crystal & system & theory & remark & shortest Al-O bond length between adsorbate and surface [Å] & shortest O-Si bond length between adsorbate and surface [Å] & maximum change in Al–O bond length upon adsorption [Å] & maximum change in C–O bond length upon adsorption [Å] & maximum change in C–H bond length upon adsorption [Å] \\
\hline
AlMe2(OiPr) adsorbed on dried amorphous SiO2, with strained, exposed Si and 1.4 free OH per nm² & intact molecule, surface coverage 0.69 nm^-2 & r²SCAN+rVV10 & one small patch, and a learned potential made the glass; the surface is metastable, as it has a lower form; at best metastable, as a reacted form is lower in r2SCAN+rVV10 & 1.93 & 1.76 & 0.183 & 0.082 & -0.014 \\